Simulation summary

Q: What does GGA-PBE give for NiO in I4/mmm (biaxially strained by +2.4% in the (001) plane) (remark: not the ground state)?
A: The spin polarization ratio near the Fermi energy is -16.91 % and the maximum local spin moment is 1.451 μB.
Experiment gives unstrained NiO (Fm-3m) an ordered moment of 1.81 μB (single crystal, for Ni, spin moment gS, neutron diffraction).

Task: estimate the GGA-PBEsol result for a Ni-on-Fe substitution (4-fold site) in Fe3O4 in Fd-3m (1 out of 12) (remark: not the ground state).
Answer: spin polarization ratio near the Fermi energy -90.21 %, M_tot per cell 22 μB and maximum local spin moment 3.374 μB

Task: estimate the GGA-PBEsol result for the (10-10) surface of CoFe in R-3m (3.6 Å film).
Answer: spin polarization ratio near the Fermi energy -62.99 % and maximum local spin moment 2.742 μB

Task: estimate the WC result for the (110) surface of L10 FePt in P4/mmm (11.4 Å film) (remark: doubtful).
Answer: spin polarization ratio near the Fermi energy -43.82 %

Q: What does GGA-PBEsol give for a NiFe(11-20) slab in P-6m2 (6.2 Å slab) (remark: doubtful)?
A: The spin polarization ratio near the Fermi energy is -69.67 %.

Task: estimate the optB86b-vdW result for a sheet of SbVSe4 in P2/m (1 layer) (remark: doubtful).
Answer: spin polarization ratio near the Fermi energy 35.42 %

Task: estimate the PW91 result for a L12 Ni3Fe(111) slab (4.0 Å slab) (remark: doubtful).
Answer: spin polarization ratio near the Fermi energy -72.82 %

Q: What does GGA-PBEsol give for a Cu-on-Ni substitution in half-Heusler NiMnSb (doped with 25% copper) (remark: doubtful: the average over energy may be far from the value at the Fermi level itself, and can even change the other way)?
A: The spin polarization ratio near the Fermi energy is 37.45 %.

Task: estimate the LDA result for a NiAs-type CrSb(10-10) slab (13.5 Å slab).
Answer: spin polarization ratio near the Fermi energy 27.14 % and maximum local spin moment 2.621 μB

Q: What does GGA-PBEsol give for a L10 CoPt(110) slab in P4/mmm (11.3 Å slab) (remark: doubtful)?
A: The spin polarization ratio near the Fermi energy is -72.67 %.

Q: What does GGA-PBE give for a neutral Co-on-Si antisite defect (next to 4 Ni) in CoNi2Si6 in P-3m1 (periodic cell with 36 atoms)?
A: The spin polarization ratio near the Fermi energy is -14.57 %, the M_tot per cell is 1.158 μB and the maximum local spin moment is 0.953 μB.

Q: What does r²SCAN give for NiGaS2Br2 in Pmm2?
A: The spin polarization ratio near the Fermi energy is 68.95 %.

Q: What does GGA-PBEsol give for an As-on-Si substitution in Mn4Si3Ge in R3 (doped with 16.7% arsenic) (remark: doubtful: the average over energy may be far from the value at the Fermi level itself, and can even change the other way)?
A: The spin polarization ratio near the Fermi energy is -21.33 %.

Q: What does GGA-PBEsol give for a Co3Au(111) slab in Pm-3m (6.3 Å slab) (remark: doubtful)?
A: The spin polarization ratio near the Fermi energy is -77.55 %.

Task: estimate the GGA-PBEsol result for a film with its surfaces parallel to the (11-20) planes of CoCu (approximately 7 Å thick, with Ru on the outermost Co sites).
Answer: spin polarization ratio near the Fermi energy -40.17 % and maximum local spin moment 1.803 μB

Q: What does GGA-PBE give for a Zn-on-Ti substitution in B2 CoTi in Pm-3m (1 out of 16)?
A: The spin polarization ratio near the Fermi energy is 27.18 %.